DFT results

A Tc interstitial in silicon-I (spin-1/2 center with net charge 0 and nearly D<sub>2d</sub> geometry) was studied in PBEsol on HSE06 geometries (remark: not a gapped ground state in this method; sensitive to the k-mesh), where its net spin on all the Si atoms equals 0.73 electrons and its net spin on all the Tc atoms equals 0.27 electrons.